Computed values

hybrid DFT (HSE06) predicts that tetragonal Sc5Ag4Zn (P4/mmm) has an enthalpy of formation of -0.3 eV atom⁻¹.

PBEsol+DMFT predicts that rhombohedral Zn2V3MnO8 (R-3m) has a largest lasting magnetic moment of any d shell in the paramagnetic regime of 4.578 μ_B and a largest unscreened (instantaneous) d-shell local moment of 4.628 μ_B.